Computed values

compound, space group, case, functional, remark, result
a Ti vacancy in a stack of amorphous SiO2 between TiN(001) electrodes with 1.7 more O per nm², -, "in the electrode's outer plane at interface 1, at a site bonded to 5 N, 8.6×10¹³ per cm²", DFT-PBEsol, one site in one model; only its sign was checked against measurements, shift of the electron barrier (positive if the effective work function rises) 0.08 eV
defect pyrochlore CaZrO3, -, fully optimized at 0 GPa, DFT-PBEsol, not checked against measurements; the defect-pyrochlore cell is probably only metastable; the defect-pyrochlore cell's phonons weren't tested, energy relative to the perovskite phase 1705.3 meV per formula unit
bare Mo(110), -, "C atom (bonded to 3 H and In, and to Mo of the surface) of intact adsorbed InMe3, coverage 0.89 per nm²", r²SCAN ΔSCF on r²SCAN+rVV10 geometries, "its lab check passed, but had no case like this; partly dissociated, with a bond stretched by over 18%; at best metastable, as a reacted form is lower", "core-level C 1s binding energy (from the Fermi level, calibrated to one measured line) 283.14 eV"
gas-phase dissociative attachment (e + B(NH3) → NH3 + B⁻), -, -, B2GP-PLYP-D3(BJ)//ωB97X-D3(BJ), not checked against measurements; the neutral has a lower form, thermochemical threshold energy at 0 K 0.29 eV
an extra Mo atom in amorphous Zn2SiO4, -, mean over cells' lowest sites, HSE06 on r²SCAN geometries, "not checked against measurements; a learned potential made the glass; an electronic state is unsure; a charge between them is left out, as it didn't stay on the guest", transition level above valence band (+3/+1) 3.01 eV
amorphous SiO2 with 4.1 Si-CH3 per nm², -, "surface C atom (bonded to 3 H, and to N of the adsorbate; 2.4 Å above the adsorbate-free surface's top heavy atom) beside reacted NF3 (split into CH3F2N (with CH3 from the slab, with no bond to the surface) and F (on Si)), coverage 0.69 per nm²", r²SCAN ΔSCF on r²SCAN+rVV10 geometries, "its lab check passed, but had no case like this; one small patch, and a learned potential made the glass; other products may be lower", "core-level C 1s binding energy (from the vacuum level of the adsorbate-free surface, calibrated to one measured line) 291.93 eV"
"hydroxylated monoclinic HfO2(-111), with 2.3 terminal OH and 2.3 bridging OH per nm²", -, "reaction O-Hf(NMe2)3* → O-HfH(NMe2)2* + MeN=CH2 (β-hydride elimination; following O-H* + Hf(NMe2)4 → O-Hf(NMe2)3* + HNMe2; the grafted Hf is bonded to two O of the surface), 1.31 nm² cell", ωB97M-V//r²SCAN+rVV10, not checked against measurements; the saddle may be that of another motion, "activation barrier 1.89 eV; reverse barrier (from the adsorbed products) 0.32 eV; overall barrier (largest rise from any state to a later one, desorption included) 2.39 eV"
amorphous InGaZnO4 of low density (4.75 g/cm³), -, "In atom (bonded to 5 O at 2.08 to 2.16 Å), defect-free, quenched sample 4", HSE06 on r²SCAN geometries, "such values missed their lab check, which had only other elements; a learned potential made the glass", quadrupole coupling C_Q of ¹¹⁵In 253 MHz
gaseous Ru(CO)(NH3), -, name: ammine(carbonyl)ruthenium, B2GP-PLYP-D3(BJ)//ωB97X-D3(BJ), "the singlet is spin-contaminated, so the true gap is probably about twice this", electronic energy of the singlet relative to the triplet 0.32 eV
clean C54-TiSi2(001) surface, -, "tricarbonyl(trimethylenemethane)ruthenium adsorbed, 1.57 nm² supercell", r²SCAN+rVV10, the slab has a lower form, shortest distance from the molecule's O to the surface's Ti 1.90 Å; shortest distance from the molecule's C to the surface's Si 1.90 Å; shortest distance from the molecule's Ru to the surface's Si 2.44 Å; elongation of the molecule's most stretched C-O bond on adsorption 20 %; net Bader charge of the adsorbed molecule -3.59 e
an O vacancy near the interface of amorphous HfO2 on amorphous SiO2, -, "1.2 Å into the amorphous HfO2 from interface 1, total charge 0, reaction: the O vacancy + H2 → 2 H on its cations", r²SCAN+rVV10, one path at one site in one model; the H2 is bound to the site; not checked against measurements, forward barrier 0.09 eV; reverse barrier 1.87 eV; reaction energy (final less initial state) -1.78 eV
reaction Ir(C2H4)2(Cp)* + O* → Ir(cyclo[CCHCHCHCH])(C2H4)2* + OH* on Ir(211), -, -, optB88-vdW//rev-vdW-DF2, this method puts whole depositions too far uphill, reaction energy (each species adsorbed separately) -1.60 eV
single Ru adatom on the Ta_0.75Bi_0.25 top layer of Ta(110), -, -, RPBE, "not checked against measurements; the adatom is metastable, as it's lower once it enters or rearranges the surface; it may sink or react before it hops; probably depends on the cell's size; the added element's arrangement is assumed", hopping diffusion barrier in the easiest direction 1.252 eV; hopping diffusion barrier in the second easiest direction 1.269 eV; barrier for exchange with a surface atom 1.404 eV
polar Pca2₁ ZrO2 containing Co on 9.38% of cation sites together with compensating O-site vacancies on 4.69% of O sites, -, "fully relaxed, one Zr29Co3O61 special quasirandom structure (SQS), single-domain, x_1 along the long axis and x_3 along P, with P referenced to fluorite", DFT (r2SCAN), not checked against measurements, elastic constant C44 64 GPa; elastic constant C55 65 GPa; elastic constant C66 86 GPa
an isolated pair of neutral Fe and I atoms, -, "lowest electronic state found, relative to the separate atoms", scalar-relativistic MP2, "not checked against measurements; less sure, as one determinant describes the pair poorly", interaction energy (1.2 Å apart) 68.28 eV; interaction energy (2.2 Å apart) -1.646 eV
wet-etch step in which aqueous F⁻ breaks the Ge-O bond of the GeO2 cluster model GeCl3-OGeH3, -, "with 3 extra explicit water molecules and 1 M etchant, via an associative route", r²SCAN-D4/SMD//B3LYP-D4, this method missed its lab check, "Gibbs energy of the reactant complex relative to the separated reactants (25 °C) 39.5 kJ/mol; Gibbs energy of the first intermediate relative to the separated reactants (adduct, 25 °C) -10.8 kJ/mol; Gibbs energy of the second transition state relative to the separated reactants (Ge-O forms, 25 °C) 3.8 kJ/mol; Gibbs energy of the second intermediate relative to the separated reactants (adduct, 25 °C) -13.5 kJ/mol; Gibbs energy of the third transition state relative to the separated reactants (3 H transfers, 25 °C) -3.7 kJ/mol; Gibbs energy of the third intermediate relative to the separated reactants (adduct, 25 °C) -15.9 kJ/mol"
pristine surface of amorphous Al2O3, -, "Cl atom (in Cl3Ti; bonded to Ti; Cl-Ti 2.17 Å) of reacted TiCl4 (split into Cl3Ti (on Al and O) and Cl (on Al)), adsorbate coverage of 0.90 per nm²", PBEsol ΔSCF on r²SCAN+rVV10 geometries, "its lab check passed, but had no case like this; one small patch, and a learned potential made the glass; other products may be lower", "core-level Cl 2p3/2 binding energy (from the vacuum level of the adsorbate-free surface, calibrated to one measured line) 205.25 eV"
the aqueous half-reaction [SnF3(OH)3]²⁻ + 2 H⁺ + 2 e⁻ ⇌ [SnF3(OH)]²⁻ + 2 H2O, -, -, DLPNO-CCSD(T)/CBS//B3LYP-D4 plus ωB97M-V/SMD solvation with no outer waters, the same calculation in ωB97M-V/SMD missed its lab check; the method's mean absolute error on like measurements is 0.29 V, standard reduction potential vs SHE -0.16 V
rock-salt LuS, Fm-3m, -, DFT-PBEsol, not checked against measurements, product ρλ of resistivity and mean free path (constant mean free path) 9.10 ×10⁻¹⁶ Ω m²
[Si(C7H5O3)(OH)3](aq), -, "tetrahedral, singlet, ligand bound by 1 carboxyl O, protonated at phenolic O; ligand, in any protonation state: salicylate", ωB97M-V/SMD//B3LYP-D4 with no outer waters, -, HOMO energy -8.851 eV; LUMO energy (may be a diffuse state) 0.261 eV; continuum solvation energy -55.9 kJ/mol; dipole moment 3.37 D
a-In-Zn-O (cation ratio In:Zn = 1:5), -, "O atom (bonded to 1 In and 3 Zn at 2.03 to 2.21 Å), melt-quench model no. 2, without defects", DFT (r2SCAN), such values missed their lab check; a learned potential made the glass, quadrupole coupling C_Q of ¹⁷O -2.09 MHz; field-gradient asymmetry η 0.83
the gas-phase dissociative ionization e⁻ + RuI(CO)3 → RuI(CO)2⁺ + CO + 2 e⁻, -, -, CCSD(T)//ωB97X-D3(BJ), not checked against measurements, thermochemical threshold energy at 0 K 9.59 eV
Si(110) surface with all other sites capped by H, -, "band of the Ge-H stretch of GeH bonded to Ge and two Si (one mode per cell) at the reacting site before the step GeH3* → GeH* + H2(g) (at two bonded surface atoms (Ge-GeH3 and Ge-H)), cell area 1.3 nm²", r²SCAN+rVV10, -, mean length of the stretching bonds 1.542 Å; Cartesian force constant between the bond's two atoms (along the bond) 14.8 eV/Å²
gas-phase dissociation Mo(NtBu)Me2 → Mo(NtBu)Me + CH3, -, -, r²SCAN-D4//ωB97X-D3(BJ), not checked against measurements, bond dissociation energy at 0 K 2.49 eV
amorphous Si3N4 with 4.3 NH2 and 4.3 NH per nm², -, "reaction N-H* + HfCp(NMe2)3 → N-Hf(C5H5)(NMe2)2* + HNMe2 (HfCp(NMe2)3 = (cyclopentadienyl)tris(dimethylamido)hafnium) at a full inhibitor layer of acetylacetone (enol) (bound by Hacac + NH2* → C5H7O2* + NH3; 3.4 per nm²), less one molecule per cell,, 1.16 nm² cell", optB88-vdW//r²SCAN+rVV10, "not checked against measurements; from a constrained structure, not a true saddle; its edge-sharing tetrahedra may be unusually reactive; one patch of a glass that a learned potential made; the slab has a lower form", "transition-state energy (relative to the separated reactants) 1.11 eV; activation barrier (from the adsorbed state) 2.27 eV; shift of the transition-state energy by the inhibitor (inhibited less uninhibited surface, each at its best site) 1.72 eV"
H3PO4-mediated In–O bond scission in [In(OH)3–OSi(OH)3]⁻ (In silicate cluster model) in water, -, "3 extra explicit H2O, [etchant] = 1 M, incoming ligand coordinates to the metal first", LC-ωPBE-D3(BJ)/SMD//B3LYP-D4, "this method missed its lab check; the change with temperature is unreliable; the metal has fewer neighbors than in many solids, so may react far more easily than its film; the metal may hold too few waters; ωB97M-V's barriers on metals are below measured ones; forms with a further bridge, which can be much lower, were left out", "log10 of the Eyring rate per bond in s⁻¹ (80 °C, 1 mol/L of etchant) 7.4; log10 of the Eyring rate per bond in s⁻¹ (160 °C, 1 mol/L of etchant) 8.3"
the reaction SiCl3CH3* → SiCl2CH3* + Cl* on Ru(0001), -, -, harmonic transition-state theory on rev-vdW-DF2, this method missed its lab check on barriers, "log10 of the forward rate constant in s⁻¹ (200 °C) 8.1; log10 of the forward rate constant in s⁻¹ (300 °C) 8.9; log10 of the forward rate constant in s⁻¹ (400 °C) 9.4; log10 of the backward rate constant in s⁻¹ (300 °C, per site at unit coverages) -10.1; log10 of the reaction probability per collision from the gas (300 °C) -2.0"
polar orthorhombic (Pca21) Hf0.5Zr0.5O2 with Sc on 12.5% of the cation sites and compensating vacancies on 3.12% of the O sites, -, "stress-free, one quasi-random Hf14Zr14Sc4O62 cell, single domain, axis 1 the long one and 3 along the polarization as counted from fluorite", DFT (LDA), not checked against measurements; the polar phase is strongly distorted; functionals disagree widely, piezoelectric constant e33 -0.12 C/m²
ZrN, Fm-3m, "Ti diffusion via vacancies, on the Zr sublattice, in a pair with one Zr vacancy", RPBE on r²SCAN geometries, not checked against measurements; activation energies built on it missed their lab check, migration barrier (in all three dimensions) 3.66 eV; top of the highest hop in which the guest moves (above the lowest guest-vacancy pair) 3.18 eV
ligand exchange [HfCl3(OH)(H2O)2] + Cl⁻ + H⁺ ⇌ [HfCl4(H2O)2] + H2O in water, -, -, PBE0-D3(BJ)/SMD//B3LYP-D4 with no outer waters and a literature proton hydration energy, "not checked against measurements, and ωB97M-V/SMD's mean absolute error on binding constants is 8.1 log units", log10 of the equilibrium constant at 25 °C 6.0
aqueous-phase hydrolysis of the Al-O linkage by water in the Al(OH)2(H2O)-OAl(OH)2(H2O) cluster representing Al2O3, -, "pure-water hydrolysis, 3 explicit water molecules added", ωB97M-V/C-PCM//B3LYP-D4, "this method missed its lab check; the metal has fewer neighbors than in many solids, so may react far more easily than its film; the metal may hold too few waters; ωB97M-V's barriers on metals are below measured ones; forms with a further bridge, which can be much lower, were left out", "Gibbs energy barrier at 25 °C (largest rise from the reactants or any minimum reached first) 30.9 kJ/mol; log10 of the Eyring rate per bond in s⁻¹ (25 °C, in pure water) 7.4"
Cl⁺ fragment ion production via e⁻ + CuCl(C2H4) → Cu(C2H4) + Cl⁺ + 2e⁻ in the gas phase, -, -, B2GP-PLYP-D3(BJ)//ωB97X-D3(BJ), not checked against measurements, thermochemical threshold energy at 0 K 18.07 eV